Computed values

compound; space group; method; result
Ag3Au4Al2; C2/m; r²SCAN; "Ag 4d partial density of states at the Fermi level per eV per Ag atom 0.038; Au 5d partial density of states at the Fermi level per eV per Au atom 0.063; Al 3p partial density of states at the Fermi level per eV per Al atom 0.33"
trigonal IrRh2; P-3m1; r²SCAN; "Rh 4d partial density of states at the Fermi level per eV per Rh atom 1.07; Ir 5d partial density of states at the Fermi level per eV per Ir atom 0.87"
monoclinic Ga2Ni3Ca2; C2/m; r²SCAN; "Ca 3d partial density of states at the Fermi level per eV per Ca atom 0.28; Ni 3d partial density of states at the Fermi level per eV per Ni atom 0.54; Ga 4s partial density of states at the Fermi level per eV per Ga atom 0.061; Ga 4p partial density of states at the Fermi level per eV per Ga atom 0.48"
WMo9; P4/mmm; r²SCAN; "W 5d partial density of states at the Fermi level per eV per W atom 0.37; Mo 4d partial density of states at the Fermi level per eV per Mo atom 0.48"
tetragonal Cr2Ba2OSe2F2; I4/mmm; r²SCAN; "Ba 5d partial density of states at the Fermi level per eV per Ba atom 0.018; Cr 3d partial density of states at the Fermi level per eV per Cr atom 0.23; O 2p partial density of states at the Fermi level per eV per O atom 0.002; Se 4p partial density of states at the Fermi level per eV per Se atom 0.096; F 2p partial density of states at the Fermi level per eV per F atom 0.001"
monoclinic Pd2Sr3Sb4; C2/m; r2SCAN+rVV10; "Sr 4d partial density of states at the Fermi level per eV per Sr atom 0.31; Pd 4d partial density of states at the Fermi level per eV per Pd atom 0.35; Sb 5s partial density of states at the Fermi level per eV per Sb atom 0.036; Sb 5p partial density of states at the Fermi level per eV per Sb atom 0.50"
tetragonal Pt3PdCa2Sb4; P-4m2; r²SCAN; "Ca 3d partial density of states at the Fermi level per eV per Ca atom 0.27; Pd 4d partial density of states at the Fermi level per eV per Pd atom 0.36; Pt 5d partial density of states at the Fermi level per eV per Pt atom 0.31; Sb 5s partial density of states at the Fermi level per eV per Sb atom 0.069; Sb 5p partial density of states at the Fermi level per eV per Sb atom 0.44"
rhombohedral Sn4Rh2Mg; R-3m; r²SCAN; "Rh 4d partial density of states at the Fermi level per eV per Rh atom 0.41; Sn 5s partial density of states at the Fermi level per eV per Sn atom 0.065; Sn 5p partial density of states at the Fermi level per eV per Sn atom 0.40"